First-principles data

According to PBEsol, the band of the O-H stretch of weakly hydrogen-bonded OH bonded to Si (2 modes per cell) at the reacting site after the step O-H* + SiMe3(NMe2) → O-SiMe3* + HNMe2 on α-cristobalite SiO₂(101) slab bearing 4.9 single silanols (≡Si-OH) per square nanometer of surface (slab model with a cell area of 1.6 nm²) (remark: not checked against measurements; the product may have lower forms; rough, from few k-points) has an infrared band strength per cell, summed over the two in-plane axes of 750 km/mol.